Computed values

Neutral Ge on the Cu site (site 1 of 3) in Cu5Ge (Cmmm) (36 atoms/cell) was studied in r2SCAN+rVV10, where its density of states within about 0.4 eV of the Fermi level equals 0.276 states/eV per atom.
The (11-20) surface of Sc4C2SSe (P-6m2) (8.6 Å film) was studied in HSE06, where its calculated band gap equals 0.97 eV.